Computed values

* Si0.5Ge0.5(100)-p(2×2) buckled-dimer surface, no adsorbates, etch step (*Ge)2(*SiF)GeF → the surface without it + GeF2(g) (GeF2 leaving, with its neighbour's F; once the site has reacted with 1 F2), A_cell = 1.22 nm²: rev-vdW-DF2//r2SCAN+rVV10 (remark: r2SCAN+rVV10 missed its lab check on barriers; for the first to leave a perfect terrace; it's only for a move to another site; one random arrangement of the alloy; other bonds change too; the saddle covers only part of the step; the saddle may be that of another motion) E_act 3.12 eV, reverse barrier from an intermediate 0.73 eV, overall activation barrier including desorption (largest uphill energy difference from any state to a later one) 3.87 eV
* otherwise unpassivated AlAs(110) surface, reaction Ga(CH3)2* → GaCH3* + CH3* (decomposition of an adsorbed fragment; the group's CH3 moves to a surface Al atom that is three or more bonds from its site, and its Ga atom bonds to a surface As atom that is two bonds from its site) at two bonded surface atoms (Al-CH3 and As-Ga(CH3)2), in-plane supercell area 1.36 nm²: RPBE//r2SCAN+rVV10 (remark: r2SCAN+rVV10 missed its lab check on barriers) ΔE‡ 0.74 eV, reverse barrier 0.26 eV
* bare c(4×4)β-reconstructed GaAs(001) surface, reaction CCl4(g) → CCl3* + Cl* (dissociative adsorption) at the two atoms of one dimer (bare As and bare As), central member of a block of dimers, supercell area 1.28 nm²: RPBE//r2SCAN+rVV10 (remark: r2SCAN+rVV10 missed its lab check on barriers; its electronic state is in doubt; the path was followed in a higher electronic state; the saddle may be that of another motion) Ea, largest rise from a local minimum to a saddle point 1.25 eV, ΔE‡ measured from the infinitely separated reactants 1.48 eV, ΔE‡_rev, largest rise from a minimum to a saddle 0.59 eV, energetic span of the reaction path (largest rise from any state to a later one) 1.48 eV
* bare GeO2 rutile (110), etch step CH3F(g) → CH3 (on 1 O) + F (on 1 Ge) (CH3F breaking its C-F bond), A_cell = 1.07 nm²: HSE06-D3(BJ)//r2SCAN+rVV10 (remark: not checked against measurements; sensitive to the slab's thickness) activation energy from the adsorbed state 1.71 eV, transition-state energy minus the sum of the isolated reactant energies 1.01 eV, reverse barrier 2.92 eV
* amorphous SiO2 with 4.1 F per nm², etch step (*O)2SiF2 + Cl(g) → (*O)SiClF2 + *O• (Cl• breaking the Si-O back bond, from the Si side), at a site where one Si atom starts bonded to F at 1.56, F at 1.58, O at 1.60, O at 1.61 Å, 1.45 nm² cell: rev-vdW-DF2//r2SCAN+rVV10 (remark: r2SCAN+rVV10 missed its lab check on barriers; a lower path may exist; one patch of a glass that a learned potential made; one site of one small amorphous model; semilocal DFT tends to lower or remove radicals' barriers; the surface is metastable, as it has a lower form) activation energy from the adsorbed state 1.51 eV, reverse barrier 0.15 eV, effective barrier, defined as the largest rise from any state to a later state 1.51 eV
* (01-12) surface of InF3, ligand transfer F* + Al(C2H5)3 → C2H5* + AlF(C2H5)2, which hands C2H5 to a top In atom (originally bonded to 6 F), 1.17 nm² slab cell: rev-vdW-DF2//r2SCAN+rVV10 (remark: r2SCAN+rVV10 missed its lab check on barriers; a lower path may exist; the saddle may be that of another motion) activation energy from the adsorbed state 0.40 eV, relative energy of the transition state, with the separated reactants as zero -1.76 eV, reverse activation energy from the adsorbed products 0.51 eV
* Si(110) capped by a monolayer of H, one on each topmost Si, etch step Cl(g) → Cl (on the site's own Si), with the surface's Si-Si parted (the first reaction of Cl• near the Si-Si chain bond of (*Si)(*SiH)2SiCl), 1.25 nm² slab cell: r2SCAN+rVV10 (remark: this method missed its lab check on barriers; another bond may react more easily; no saddle was found; semilocal DFT tends to lower or remove radicals' barriers) activation barrier from the start of the path 0.00 eV
* bare Pd(111), reaction WCl5 → WCl4* + Cl* (dissociative adsorption), 1.05 nm² cell: r2SCAN+rVV10 (remark: this method missed its lab check on barriers; its electronic state is in doubt; r2SCAN+rVV10's magnetism here may be an artefact) activation energy from the adsorbed state 0.18 eV, ΔE‡ measured from the infinitely separated reactants -3.44 eV, reverse barrier 0.02 eV